CrGaS2Br2 in Pmm2, 2D slab, 1 monolayer by GGA-PBEsol => E_vac − E_CBM 5.46 eV